Task: estimate the PBEsol on rescaled r²SCAN geometries result for cleavage through a sheet of Al on Ga sites in the (10-10) plane of GaN (P63mc, #186) (B4 structure, planar density of aluminum atoms 1.51/nm², equivalent to 1 in 4 primitive cells of the plane, zero net cell charge, atomic layers 1.84 Å apart at the cleavage plane, each half ending in Ga and N) (remark: not checked against measurements).
Answer: change in relaxed cleavage energy per aluminum atom (energy of segregation from the crystal to the cleaved surface, negative means embrittlement) -0.08 eV, relative change in relaxed work of separation with respect to the pure crystal -0.5 % and Griffith work of fracture after relaxation (both fracture surfaces together) 3.53 J/m^2